Calculated properties

crystal; symmetry; case; functional; remark; result
orthorhombic In2B2As3Sb; Fmm2, orthorhombic; at a pressure of 2 GPa; DFT (r2SCAN); -; "unit cell dimension a 7.560 angstrom; unit-cell edge length b 7.654 angstrom; cell length c 11.68 angstrom; mass density 5.873 g cm⁻³; average nearest-neighbour interatomic distance 2.283 angstrom; minimum first-shell coordination distance d_min of B 2.127 angstrom"
orthorhombic BiAg2AsSe4; Imma, orthorhombic; at a pressure of 1 GPa; DFT (r2SCAN); -; "unit cell dimension a 7.934 angstrom; unit-cell edge length b 8.141 angstrom; cell length c 11.34 angstrom; mass density 7.395 g cm⁻³; average nearest-neighbour interatomic distance 2.804 angstrom; minimum first-shell coordination distance d_min of Ag 2.770 angstrom"
Mg4Hg2STe5; P3m1; at 1 GPa; DFT (r2SCAN); -; density of states N(E) averaged over approximately E_F ± 0.4 eV 0.247 states/eV per atom
HfZrTiO6; I4mm; -; r²SCAN+rVV10; doubtful; CBM effective mass 1.98 m₀